First-principles data

At the r2SCAN+D3(BJ) level, Cs$_{2}$IrOCl$_{5}$ (001) in Cmcm, #63 (17.3 Å thick layer) (remark: doubtful: it includes the strain energy of another functional's geometry) shows a surface energy of 0.2 J/m².

At the HSE level, the (100) surface of Rb2NaMnF6 in I4/mmm (8.8 Å film) shows a surface energy of 0.4 J/m².

According to LDA, neutral Fe on the Ge site (site 2 of 3) in MgFe$_{6}$Ge$_{6}$ in P6/mmm, #191 (relative to the pure elements, supercell of 39 atoms) (remark: doubtful: it includes the strain energy of another functional's geometry) has a formation energy of 1.0 eV.

According to HSE, Pt incorporated on the Au sublattice in YAuBi$_{2}$ in C2/m, #12 (site fraction 1/8) has a density of states within about 0.4 eV of the Fermi level of 0.348 states/eV per atom.

According to HSE, Zr incorporated on the Pr sublattice in PrRuSi in P4/nmm, #129 (site fraction 1/8) has a density of states within about 0.4 eV of the Fermi level of 0.568 states/eV per atom, a spin polarisation near the Fermi level of 7.99 %, a net spin moment of the cell of 15.88 μB and a largest spin moment on one atom of 2.217 μB.

At the rVV10 level, a neutral N interstitial in Ta3WS7Se in Cm (36-atom cell) shows a density of states within about 0.4 eV of the Fermi level of 0.446 states/eV per atom.

At the GGA-PBEsol level, vanadium incorporated on the Ge sublattice (6-fold site) in titanite-type CaGe$_{2}$O$_{5}$ in C2/c, #15 (site fraction 1/8) shows a net spin moment of the cell of 1 μB and a largest spin moment on one atom of 0.796 μB.

According to HSE, MgPd$_{4}$Sn$_{2}$ (0001) in R$\bar{3}$m, #166 (14.5 Å thick layer) (remark: doubtful: it includes the strain energy of another functional's geometry) has a surface energy of 0.6 J/m².